Computed values

r2SCAN with spin–orbit coupling + Boltzmann transport with a constant mean free path gives SrIrGe<sub>3</sub> (I4mm) (r2SCAN-optimized geometry) (remark: not checked against measurements) an orbital MR (B ⊥ I, Bλ = 100 T nm, three-axis average) of 0.82 %, an orbital MR (B ⊥ I, Bλ = 1000 T nm, three-axis average) of 29 %, an orbital LMR at B × MFP = 100 T nm (mean of three axes) of 0.32 % and an orbital LMR at B × MFP = 1000 T nm (mean of three axes) of 11 %.
HSE06 on r2SCAN geometries predicts that SiGe:P (F-43m, N_P = 7.3×10²⁰ cm⁻³, 3.12% of Ge sites) (ordered alloy, periodically repeated neutral dopants, lattice constants fixed at the undoped r2SCAN values, no SOC) (remark: this method missed its lab check) has a m*<sub>e</sub>,opt of the undoped host in the RBA at matched carrier density of 0.361 m0 and an unscreened free-carrier plasma energy from rigid filling of the undoped host's conduction bands to the same electron concentration of 1.67 eV.
r2SCAN ΔSCF on r2SCAN+rVV10 geometries gives a C atom (in C9H15Pt; bonded to H, 2 C and Pt; one of 4 alike) of the adsorbed product of the step Pt(MeCp)Me3 → C9H15Pt* + H* (Pt(MeCp)Me3 dissociates at a C-H bond of the ring's methyl) on Ru(0001) slab with an ordered (2×2) overlayer of O adatoms in threefold hcp positions (¼ monolayer) (surface coverage 0.99 nm⁻²) (remark: its lab check passed, but had no case like this; the product may have lower forms) a C 1s binding energy (referenced to the Fermi level, calibrated to one measured line) of 284.56 eV.
rev-vdW-DF2//r2SCAN+rVV10 gives the reaction 1/2 Cl2(g) → Cl(surface) on copper (111) surface, bare before adsorption, with 4.6 × 10¹⁴ Cl atoms/cm² adsorbed (A = 0.66 nm² per surface cell) (remark: r2SCAN+rVV10 missed its lab check) a cumulative average reaction energy up to this coverage, starting from zero of -1.95 eV and a mean ΔE<sub>rxn</sub> from 1.5 nm⁻² up to this coverage of -1.97 eV.
r2SCAN on HSE06 geometries predicts that the N-Li pair (N<sub>O</sub>–Li<sub>Zn</sub>) in InGaZnO<sub>4</sub> (P2/m) (Ga and Zn ordered in rows, charge +1, spin 1/2, on the O site with 2 Ga and 2 Zn at a mean 2.03 Å, about C1 symmetry, nucleus: In with 6 O at 2.09 to 2.28 Å, 3.02 Å from the atom with the most spin) (remark: this charge is never the stable one) has a quadrupolar coupling constant C<sub>Q</sub> of ¹¹⁵In of 121 MHz and a Voronoi spin population of the atom of 0.000 electrons.
optB86b-vdW predicts that a 7-layer stack of BN in Ab Bc Ca Ab Bc Ca Ab stacking (stacking notation starts at the bottom, capitals mark anions) (remark: not checked against measurements) has a VBM relative to the vacuum level above of -5.136 eV and a CBM vs. vacuum (top surface) of -1.556 eV.
r2SCAN+rVV10//rev-vdW-DF2 gives the reaction Cu(hfac)2* → Cu(CF3C(O)CC(CF3)O)(hfac)* + H* on Al-terminated θ-CuAl2(001) precovered with 2.7 CH3 per nm² (1.83 nm² cell, hfac: hexafluoroacetylacetonate) (remark: the same calculation in rev-vdW-DF2 missed its lab check on clean surfaces' barriers; the barrier may be too high, as the path starts above the reactants' lowest state; the surface itself rearranges) a saddle-point energy with respect to the gaseous reactant of -3.33 eV and a change in transition-state energy from the clean surface, with both energies relative to the gas of 0.58 eV.
ωB97M-V//ωB97X-D3(BJ) predicts that the gas-phase dissociation Ni(C2H4)(CO)2⁺ → Ni(CO)2⁺ + C2H4 (remark: not checked against measurements; far from the other functionals; the double hybrid and the other functionals disagree) has an E<sub>diss</sub> at 0 K of 1.22 eV.